Simulation summary

Q: What does LDA give for Zn2Hg2Se3Te (Pm) (+2.4% uniaxial strain along [100])?
A: The cell volume per atom is 27 Å^3/atom.

Q: What does r²SCAN+D4 give for CsHClF (Ima2) (-0.5% biaxial strain in the (010) plane)?
A: The calculated E_gap is 5.9 eV.

Task: estimate the r2SCAN result for matlockite-type BaFCl.
Answer: hole effective mass (harmonic mean over directions) 1.605 mₑ and melting temperature 1164 K
Experiment gives it a melting point of 1281 K (PbFCl type).

Q: What does r2SCAN give for Hf2ZrC3 (P21/m)?
A: The calculated E_gap is 0.0 eV.

Task: estimate the PBEsol result for Bi2MnFeO6 (R3).
Answer: net spin moment 0.1 μB per atom

Task: estimate the HSE06@PBE result for GeHf2O6 (C222).
Answer: calculated direct gap E_g,dir 6.122 eV

Q: What does PBE+U give for perovskite YCrO3 (+3.6% shear strain between [100] and [001]) (remark: not the ground state)?
A: The net spin moment is 0.6 μB per atom.

Q: What does PET-OMat-S (machine-learned potential) give for Ta2VOs (Fm-3m)?
A: The incompressibility is 241 GPa.

Task: estimate the PET-OMat-S (machine-learned potential) result for TiWAl2 (Pmmm).
Answer: cell volume per atom 16 Å^3/atom

Q: What does PBEsol give for Si2GeN4 (P21/m) (+1% uniaxial strain along [010])?
A: The hole effective mass (harmonic mean over directions) is 1.085 mₑ, the strain energy is 1.514 meV per atom and the uniaxial stress (+ tensile, − compressive) is 4.339 GPa.

Task: estimate the PBE+D3(BJ) result for Sn5SbAs6 (Cm) (+1% biaxial strain in the (100) plane) (remark: doubtful: it includes the strain energy of another functional's geometry).
Answer: strain energy 4.256 meV per atom

Task: estimate the PBE result for HfMo2N3 (P-6m2).
Answer: cell volume per atom 11 Å^3/atom